Simulation summary

At the DFT (PBEsol) level, Cs<sub>3</sub>KLi<sub>2</sub>P<sub>2</sub> (#6) (remark: doubtful) shows a harmonic mean of the directional hole effective masses of 1.934 m0. At the MS1 level, CaO<sub>6</sub>Sc<sub>2</sub>Ti (#148) (remark: doubtful) shows a harmonic mean of the directional hole effective masses of 1.175 m0. According to DFT (PBEsol), Ag<sub>3</sub>Sb (#59) ((010) in-plane biaxial strain of +2.25%) has a lowest zone-centre optic mode frequency (negative when imaginary) of 47.47 cm^-1. At the hybrid DFT (HSE06) level, MgTe<sub>2</sub>Zn (#115) ((100) in-plane biaxial strain of +1%) shows a calculated lowest direct bandgap of 2.378 eV.